bare Cu(111), reaction Ru(tmm)(CO)3 → Ru(tmm)(CO)2* + CO* (Ru(tmm)(CO)3 = tricarbonyl(trimethylenemethane)ruthenium) at a full inhibitor layer of 1-hexyne (bound by BuCCH → C6H9* + ½ H2; 6.1 per nm²), 1.48 nm² cell, gas at 10 Pa / transition-state theory on optB88-vdW//r2SCAN+rVV10 (remark: not checked against measurements; a surface atom is drawn up, over an unknown barrier; from a constrained structure, not a true saddle; its electronic state is in doubt; the final products' energy is unknown; with estimated vibrations) / lg(r$_{net}$ / s⁻¹) per site, competing pathways excluded, T = 150 °C: -35.1 / lg(r$_{net}$ / s⁻¹) per site, competing pathways excluded, T = 250 °C: -28.5 / lg(r$_{net}$ / s⁻¹) per site, competing pathways excluded, T = 350 °C: -24.0
single Na atom on unsupported 1H-phase MoS$_2$ monolayer with a Mo vacancy and three of the S atoms bonded to it also missing, cut from the upper face, where it lands from above / r2SCAN+rVV10 (remark: this method missed its lab check) / out-of-plane position relative to the sheet center plane: 2.48 Å
La-substituted polar orthorhombic HfO$_2$ with La on 6.25% of cation sites and 1.56% of the O sites vacant to compensate it, (111) film at +2% biaxial strain, one quasi-random Hf30La2O63 cell, single domain, axis 1 the long one and 3 along the polarization as counted from fluorite / r2SCAN+rVV10 (remark: not checked against measurements) / second-order elastic constant C11: 275 GPa / second-order elastic constant C22: 355 GPa / second-order elastic constant C33: 360 GPa / second-order elastic constant C23: 110 GPa / second-order elastic constant C13: 74 GPa / second-order elastic constant C12: 96 GPa
W on the Al site at the (112)[1$\bar{1}$0] symmetric tilt grain boundary in θ-CuAl$_2$, substituting for Al 0.9 Å from the boundary plane, one solute atom per 0.83 nm² / r2SCAN (remark: not checked against measurements) / solute binding energy relative to a substitutional site in bulk CuAl$_2$, negative if bound: -0.65 eV
reaction Ni(Me-amd)2(g) → Ni(s) + 2 CH3NC(CH3)NCH2(g) + H2(g), Me-amd: N,N'-dimethylacetamidinate / RPBE//rev-vdW-DF2 (remark: this method missed its lab check, putting depositions too far uphill) / electronic energy of reaction: 1.48 eV / reaction Gibbs energy at 200 °C with all gaseous species at partial pressures of 1 bar: -0.24 eV / reaction Gibbs energy at 300 °C with all gaseous species at partial pressures of 1 bar: -0.53 eV / reaction Gibbs energy at 400 °C with all gaseous species at partial pressures of 1 bar: -0.83 eV
alpha-Al2O3 (R-3c), interstitial K / r2SCAN (remark: a lower state may be missing) / unpaired-electron count n$_{unp}$ at a net charge of +1: 0.0 / unpaired-electron count n$_{unp}$ at a net charge of 0: 1
tetragonal (P42/nmc) HfO2 with N on 3.12% of the anion sites and compensating vacancies on 1.56% of the O sites, clamped to the polar phase's (001) plane at +2% biaxial strain, in its own lowest orientation, Hf32O61N2 cell / r2SCAN+rVV10 (remark: the tetragonal cell is distorted, and is tetragonal only on average) / average volume per cation: 34.23 Å³ / average biaxial film stress σ$_f$ (compressive negative): 6.6 GPa
one Bi atom on free-standing monolayer 1H-TaS2 with two S vacancies, one in each face and as close as they can be / RPBE on rev-vdW-DF2 geometries (remark: the same calculation in r2SCAN+rVV10 missed its lab check) / −ΔE$_{ads}$ at the most stable site, relative to the free atom: 2.32 eV / penetration transition-state energy vs. free atom: 0.13 eV / ΔE at the most stable site, relative to an adatom on the defect-free sheet: -0.88 eV / saddle-point energy for permeation through the sheet, relative to an adatom on the pristine sheet: 1.57 eV
bare Ru(0001) slab, intact adsorbed SiHCl3, coverage 0.99 per nm² / r2SCAN on r2SCAN+rVV10 geometries (remark: at best metastable, as a reacted form is lower) / Φ (with adsorbate): 3.79 eV
amorphous Ta2O5 with 4.7 OH per nm², reaction O-H* + MoO2Cl2 → O-MoOCl2(OH)* at a full inhibitor layer of butylphosphonic acid (bound by BuPO3H2 + OH* → PC4H10O3* + H2O; 4.7 per nm²), less one molecule per cell,, 1.27 nm² cell / r2SCAN+rVV10 (remark: a surface atom is drawn up, over an unknown barrier; an unconfirmed saddle; one patch of a glass that a learned potential made; the reference layer relaxed to a lower form; the slab has a lower form) / shorter forming-or-breaking H-O distance at the TS: 1.14 Å / longer of the two reacting H-O distances at the TS: 1.32 Å / TS bond length of the reacting Mo–O pair: 2.07 Å
hydrogen interstitial (H_i) in a-In-Sn-Zn-O with In:Sn:Zn = 3:1:2, charge +1, as a hydroxyl whose O is bonded to Zn at 2.05 Å, In at 2.25 Å, In at 2.27 Å, with the next O 2.45 Å from H / r2SCAN (remark: a learned potential made the glass; this method's wavenumbers just missed their lab check) / harmonic O-H stretching frequency: 3718 cm^-1 / O–H bond distance: 0.968 Å / Bader charge of the hydrogen atom: 0.58 e
aqueous cleavage of the Si-H bond of Si(SiH3)(NH2)(OH)-H (a cluster model of silicon with nitrogen) by F⁻, 3 further explicit waters, etchant at 1 mol/L, associative path / PBE0-D3(BJ)/SMD//B3LYP-D4 (remark: this method missed its lab check) / ΔG of the reactant complex vs. separated reactants (25 °C): 21.6 kJ mol⁻¹ / ΔG$_{TS1}$ relative to the sum of the isolated reactants (Si–F bond making, T = 25 °C): 70.6 kJ mol⁻¹ / G$_{rel}$ of the 1st intermediate (adduct, T = 25 °C, referenced to separated reactants): 37.3 kJ mol⁻¹ / TS2 free energy referenced to the free reactants (H-transfer step, T = 25 °C): 59.8 kJ mol⁻¹ / G(INT2, adduct) − G(separated reactants) at 25 °C: 29.3 kJ mol⁻¹ / free energy of the Si–O bond-forming transition state TS3 relative to the isolated reactants at 25 °C: 67.5 kJ mol⁻¹
hydrogen interstitial (H_i) in a-In-Ga-Zn-O with In:Ga:Zn = 1:4:1 / HSE06 (remark: a learned potential made the glass; not checked against measurements; the RPA puts such levels lower in energy; some of its traps are shallow in r2SCAN, and may ionise in a larger cell) / standard deviation over samples of the +1/-1 transition level, between each charge's most stable site: 0.14 eV
HfCp2Me2 adsorbed on amorphous SiO2 with 4.1 OH per nm², coverage 0.69 per nm², intact / rev-vdW-DF2//r2SCAN+rVV10 (remark: the same calculation in r2SCAN+rVV10 missed its lab check; one small patch, and a learned potential made the glass; the surface is metastable, as it has a lower form) / binding energy to the surface (negative if bound): -1.06 eV
amorphous InGaZnO$_4$ generated with a cooling rate of 270 K/ps, O atom (bonded to 1 In, 2 Ga and 1 Zn at 1.91 to 2.20 Å), defect-free, quenched sample 1 / LAK on r2SCAN geometries (remark: such values missed their lab check; a learned potential made the glass) / ¹⁷O QCC (C_Q): 0.89 MHz
rearranged fluorinated monoclinic ZrO$_2$($\bar{1}$11) with surface F, after 2-for-1 replacement of oxygen by fluorine (0.8 O replaced per nm²), reaction O(surface) + F2(g) → 2 F(surface) + 1/2 O2(g), 1.33 nm² cell / RPBE//r2SCAN+rVV10 (remark: not checked against measurements; a rebuilt layer, which a real surface needn't reach) / mean ΔE$_{rxn}$ from zero up to this coverage: -3.40 eV
gas-phase reaction AlMe2Cl(thf) → AlMe2Cl + THF, thf: tetrahydrofuran / r2SCAN-D4//PBE0-D3(BJ) (remark: this method missed its lab check) / bond dissociation enthalpy at 298 K: 115.3 kJ mol⁻¹
Pt(111) (clean surface), acetic acid adsorbed, 1.07 nm² cell / transition-state theory on r2SCAN+rVV10 (remark: its electronic state is in doubt) / Arrhenius E$_a$ for molecular desorption at 250 °C: 0.80 eV / log₁₀ of the Arrhenius prefactor for desorption of the intact molecule, in s⁻¹, at 250 °C: 16.5 / base-10 logarithm of the rate constant for desorption of the intact molecule in s⁻¹ at 150 °C: 6.9 / base-10 logarithm of the rate constant for desorption of the intact molecule in s⁻¹ at 250 °C: 8.8 / base-10 logarithm of the rate constant for desorption of the intact molecule in s⁻¹ at 350 °C: 10.0 / base-10 logarithm of the rate constant for desorption of the intact molecule in s⁻¹ at 450 °C: 10.9
SiH2(NEt2)2 adsorbed on Si(100)-(2×1), with one Cl on each dimer atom, coverage 0.42 per nm², intact / HSE06-D3//r2SCAN+rVV10 (remark: not checked against measurements) / binding energy to the surface (negative if bound): -0.56 eV
m-phase (P21/c) ZrO$_2$ containing 6.25 at.% Sr on a cation basis and compensating V_O on 3.12% of the O sites, with Sr successively filling adjacent cation planes parallel to (001) of the polar phase, stress-free, Zr30Sr2O62 cell / r2SCAN (remark: not checked against measurements) / average high-frequency dielectric constant ε$_∞$: 4.73
gaseous InEtCl, name: chloro(ethyl)indium / PBE0-D3(BJ)//ωB97X-D3(BJ) (remark: not checked against measurements) / vertical ionization energy: 7.72 eV / adiabatic IE: 6.83 eV / electron affinity at the fixed neutral geometry: 1.52 eV / adiabatic electron affinity (AEA): 1.92 eV / vertical photodetachment energy of the anion: 2.13 eV
amorphous Ga$_2$O$_3$, O atom (bonded to 3 Ga; 2.84 Å from the defect) at an O vacancy holding one H (charge -1; as H on metal; the missing O was bonded to 4 Ga; nearest metals Ga at 1.2 Å, Ga at 1.5 Å, Ga at 3.2 Å, Ga at 3.4 Å and Ga at 3.4 Å) / r2SCAN (remark: not checked against measurements; a learned potential made the glass; metals trap two of the electrons, and in HSE06 such forms are almost never as stable as charge +1; without the cell's charged background, about 0.2 eV higher per unit of positive charge; with the core hole its sign may differ) / initial-state ΔBE(O 1s) vs. the O mean in the defect-free film: 0.29 eV / O 1s binding energy shift in the initial-state approximation, relative to the same atom without the defect: -0.12 eV
Se on S's site in free-standing monolayer 1T-SnS2 / dielectric-dependent range-separated hybrid r2SCAN (remark: the defect holds the carrier little better than the perfect sheet does; one charge is never the lowest in HSE06 (negative U); such values missed their lab check) / donor level (0/1+) above E$_v$: 0.37 eV / donor level (0/1+) below E$_c$: 3.22 eV / defect level ε(+1/0) with respect to the vacuum level: -7.66 eV
zirconium-doped R3m InGaZnO$_4$ with a dopant concentration of 1.4×10²¹ cm⁻³ (11.1% of the zinc sites), crystal with Ga and Zn in separate layers, periodic array of neutral dopants, at the undoped r2SCAN lattice, no spin-orbit coupling / HSE06 on r2SCAN geometries (remark: this method missed its lab check) / calculated Δ(E$_C$ − E$_V$) on doping for the host-like band edges: -0.098 eV